crystal & space group & theory & remark & total magnetic moment per atom [Bohr magnetons per atom] \\
\hline
Ge2SiP3 & C2/m & r2SCAN+D4 & - & 0.0 \\
AgIn3Sb2Te2 & P-4m2 & r2SCAN & - & 0.0 \\
silicon monotelluride & Cmc21 & optB86b-vdW & - & 0.0 \\
barium copper sulfide (BaCu4S4) & I4/m & r2SCAN+rVV10 & - & 0.0 \\
intermetallic Mn2Pt5Zn & Pbam & r2SCAN & - & 1.1 \\
Na5CoO2Se & P4/mmm & r2SCAN+rVV10 & - & 0.0 \\
cesium nitrate & Pmmn & r2SCAN+rVV10 & - & 0.0 \\
HfMoSi & Pnma & r2SCAN & - & 0.0 \\
actinium gallium telluride (Ac2Ga2Te) & R-3m & rev-vdW-DF2 & - & 0.0 \\
CsLiBrCl & Cmcm & r2SCAN+rVV10 & - & 0.0 \\
strontium lanthanum telluride (SrLa2Te3) & P-3m1 & r2SCAN+rVV10 & - & 0.0 \\
barium indium oxide (Ba3InO) & Pm-3m & r2SCAN & the magnetic order is undecided & 0.0 \\